Simulation summary

Compound	Symmetry	Functional	Formation energy [eV per atom]
WNb3O8	Pmmm	PW91	-2.55